Calculated properties

Within DFT-r2SCAN, the (112) facet of Ba₄ZnO (barium zinc oxide) (P4/nmm) is found to have a WF of 2.38 eV. Within DFT-r2SCAN, the (110) facet of IrPt₃Si₂ (iridium platinum silicide) (P4̄m2) is found to have a WF of 5.11 eV. Within DFT-r2SCAN, the (0001) facet of Fe-Ga compound Fe₆Ga (R3̄m) is found to have a WF of 4.44 eV. The (110) facet of Sc-Ga-Al compound ScGa₂Al (P4/mmm) was studied in DFT-r2SCAN, where its WF equals 4.10 eV.